| compound | system | method | remark | change in ionisation energy from the bare film (from the bulk band edge, mean of both faces) [eV] |
|---|---|---|---|---|
| slab model of the monoclinic Hf0.5Zr0.5O2 (011) surface (P21/c, free-standing, 8 cation layers) | hafnium planes alternating with zirconium planes, each surface carrying 1 NH in place of 1 O per 38 Å² cell | one-shot HSE06 on r2SCAN+rVV10 orbitals and geometries | not checked against measurements; sensitive to the arrangement of H | 0.05 |
| free-standing HfO2 slab (parent phase: non-polar orthorhombic Pbcn, orientation: (001), cation layers: 6) | indexing cell 4.9 Å × 5.7 Å × 5.2 Å, H2O uptake of 1 per 28 Å² per side | one-shot HSE06 on r2SCAN+rVV10 orbitals and geometries | not checked against measurements; sensitive to the arrangement of H | -0.93 |